Crystal & Symmetry & Case & Functional & Phonon frequency below which 50% of the heat is carried for a grain size of 100 nm [1/cm] & Phonon frequency below which 90% of the heat is carried for a grain size of 100 nm [1/cm] \\
\hline
Cr2MnZnO6 & R3 & 300 K & r²SCAN+U & 106 & 279 \\
PtCaGeO6 & P-31c & 300 K & DFT (r2SCAN) & 91 & 155 \\
BaGaPO & P3m1 & at 300 K & DFT (r2SCAN) & 67 & 164 \\
CaMgGe2O6 & C2/c & at 600 K & DFT (r2SCAN) & 96 & 372 \\
Sr2CuTeO6 & I4/m & at 300 K & DFT (r2SCAN) & 77 & 228 \\
Ga2(HPO3)3 & P63/m & at 600 K & DFT (r2SCAN) & 56 & 256 \\
Mn2P2S7 & C2 & 600 K & DFT (r2SCAN) & 36 & 106 \\
Fe8MnZn3O16 & P-4m2 & 300 K & r²SCAN+U & 88 & 230 \\
MnCuAg2O4 & P2/m & 300 K & r²SCAN+U & 121 & 296 \\
MnIn(BO3)2 & P-1 & at 600 K & r²SCAN+U & 104 & 298 \\
MgZn4S5 & P3m1 & at 600 K & DFT (r2SCAN) & 66 & 139 \\
In5AuTe8 & C2 & 600 K & r²SCAN+rVV10 & 22 & 59 \\